Task: estimate the rev-vdW-DF2//r2SCAN+rVV10 result for the reaction [C5H7O2]* + Hf(OtBu)4 → OtBu* + [C5H7O2]Hf(OtBu)3* (Hf(OtBu)4 = tetrakis(tert-butoxo)hafnium) at a full inhibitor layer of acetylacetone (enol) (bound by Hacac → C5H7O2* + ½ H2; 2.7 per nm²) on clean Cu(111) (lateral cell area: 1.48 nm²) (remark: not checked against measurements; from a constrained structure, not a true saddle).
Answer: ETS − E(separated reactants) 0.91 eV and transition-state energy relative to the adsorbed state 1.43 eV

Q: What does r2SCAN+rVV10 give for the reaction Si-CH3 + H2O → Si-OH + CH4 of one molecule with one Si-CH3 bond in organosilicate glass (SiCOH) with one methyl group to three Si (modelled as Si30C10O55H30) (at one 1.83 Å bond picked as typical, with the attacked Si bonded to O at 1.61, O at 1.62, O at 1.64 and C at 1.83 Å, and the leaving C to 3 H and 1 Si at angles of 110°, 111° and 112° to the bond) (remark: barely checked against measurements; the glass is a bond-switching model; probably about 0.2 eV too low, to judge by coupled cluster on molecules)?
A: The transition state energy ETS (referenced to the free gas and pristine glass) is 1.76 eV and the activation energy relative to the molecule's lowest-energy state next to the bond is 2.12 eV.

Task: estimate the optB88-vdW//r2SCAN+rVV10 result for the reaction Mo(CO)6 → Mo(CO)5* + CO at a full inhibitor layer of (dimethylamino)trimethylsilane (bound by SiMe3(NMe2) + H* → SiC3H9* + C2H7N; 2.8 per nm²), less one molecule per cell, on amorphous SiO2 with 4.1 OH per nm² (1.45 nm² cell) (remark: not checked against measurements; one patch of a glass that a learned potential made; the slab has a lower form).
Answer: ETS − E(separated reactants) 0.56 eV, transition-state energy relative to the adsorbed state 1.36 eV, increase in TS energy caused by the inhibitor, relative to the uninhibited surface, each at its best site 0.42 eV, ΔE, separated reactants → adsorbed products 0.30 eV and reaction energy between isolated reactants and isolated products 0.54 eV

Q: What does rev-vdW-DF2 on r2SCAN+rVV10 geometries give for the reaction Si-N + HF → Si-F + H-N of one molecule with one Si-N bond in amorphous SiOCN with 11% H (modelled as Si40O40N18C10H14) (lowest found in a search over such bonds) (remark: barely checked against measurements; the glass is a bond-switching model; probably about 0.2 eV too low, to judge by coupled cluster on molecules; the molecule may have easier ways to react)?
A: The transition state energy ETS (referenced to the free gas and pristine glass) is -0.09 eV.

Q: What does rev-vdW-DF2//r2SCAN+rVV10 give for the reaction [C5H7O2]* + Mo(NMe2)4 → NMe2* + [C5H7O2]Mo(NMe2)3* (Mo(NMe2)4 = tetrakis(dimethylamido)molybdenum) at a full inhibitor layer of acetylacetone (enol) (bound by Hacac → C5H7O2* + ½ H2; 3.4 per nm²), less one molecule per cell, on bare TiN(100) slab (lateral cell area: 1.78 nm²) (remark: not checked against measurements; an unconfirmed saddle; other bonds change too)?
A: The ETS − E(separated reactants) is 2.14 eV and the transition-state energy relative to the adsorbed state is 2.59 eV.

Task: estimate the r2SCAN+rVV10 result for the reaction butanal → C4H7O* + H* (as an enolate) on amorphous Al2O3 with 7.2 OH/nm² (lateral cell area: 1.11 nm²) (remark: this method missed its lab check on barriers; one patch of a glass that a learned potential made; the slab has a lower form).
Answer: ETS − E(separated reactants) -0.22 eV

Task: estimate the r2SCAN+rVV10 result for the reaction Hf(NMe2)4 → Hf(NMe2)3* + NMe2* (Hf(NMe2)4 = tetrakis(dimethylamido)hafnium) on amorphous HfO2 with 6.7 OH/nm² (lateral cell area: 1.19 nm²) (remark: this method missed its lab check on barriers; one patch of a glass that a learned potential made).
Answer: ETS − E(separated reactants) -2.21 eV

Task: estimate the r2SCAN+rVV10 result for the reaction Mo(PhEt)2 → C16H19Mo* + H* (by C-H scission; Mo(PhEt)2 = bis(ethylbenzene)molybdenum) at a full inhibitor layer of ethanol (bound by EtOH → C2H5O* + ½ H2; 6.7 per nm²) on clean W(110) (lateral cell area: 1.48 nm²) (remark: not checked against measurements; an unconfirmed saddle).
Answer: ETS − E(separated reactants) 1.73 eV, transition-state energy relative to the adsorbed state 2.46 eV and increase in TS energy caused by the inhibitor, relative to the uninhibited surface, each at its best site 5.64 eV

Q: What does PBE0-D3(BJ) on r2SCAN+rVV10 geometries give for the reaction Si-CH3 + CH3OH → Si-OCH3 + CH4 of one molecule with one Si-CH3 bond in amorphous organosilicate dielectric (SiCOH) averaging 0.67 methyl groups per silicon atom (simulated as Si27C18O45H54) (at one 1.84 Å bond picked for a low transition state and for a low product, with the attacked Si bonded to 3 O and 1 C, and the leaving C to 3 H and 1 Si at angles of 109°, 112° and 112° to the bond) (remark: barely checked against measurements; the glass is a bond-switching model; probably about 0.2 eV too low, to judge by coupled cluster on molecules)?
A: The transition state energy ETS (referenced to the free gas and pristine glass) is 1.50 eV and the activation energy relative to the molecule's lowest-energy state next to the bond is 2.07 eV.

Task: estimate the optB88-vdW//r2SCAN+rVV10 result for the reaction [C2H5O]* + HfCl4 → Cl* + [C2H5O]HfCl3* at a full inhibitor layer of ethanol (bound by EtOH + OH* → C2H5O* + H2O; 4.5 per nm²) on hydroxylated m-ZrO2(-111) with 4.5 × 10¹⁴ bridging OH/cm² (lateral cell area: 1.33 nm²) (remark: not checked against measurements; from a constrained structure, not a true saddle).
Answer: ETS − E(separated reactants) -0.51 eV

Task: estimate the optB88-vdW//r2SCAN+rVV10 result for the reaction Mo(C6H6)2 → C12H11Mo* + H* (by C-H scission) at a full inhibitor layer of bis(dimethylamino)dimethylsilane (bound by SiMe2(NMe2)2 → SiC6H17N2* + ½ H2; 2.0 per nm²) on clean Mo(110) (lateral cell area: 1.54 nm²) (remark: not checked against measurements; a structure isn't fully relaxed; an unconfirmed saddle; the inhibitors move aside, over an unknown barrier).
Answer: ETS − E(separated reactants) 1.25 eV and increase in TS energy caused by the inhibitor, relative to the uninhibited surface, each at its best site 3.88 eV

Q: What does rev-vdW-DF2//r2SCAN+rVV10 give for the reaction [C6H4N3]* + MoCl5 → Cl* + [C6H4N3]MoCl4 at a full inhibitor layer of benzotriazole (bound by benzotriazole + NH2* → C6H4N3* + NH3; 3.4 per nm²), less one molecule per cell, on amorphous Si3N4 with 4.3 NH2 and 4.3 NH per nm² (1.16 nm² cell) (remark: not checked against measurements; its edge-sharing tetrahedra may be unusually reactive; one patch of a glass that a learned potential made; the slab has a lower form)?
A: The ETS − E(separated reactants) is -0.12 eV, the transition-state energy relative to the adsorbed state is 0.95 eV, the ΔE, separated reactants → adsorbed products is -0.63 eV and the reaction energy between isolated reactants and isolated products is 0.26 eV.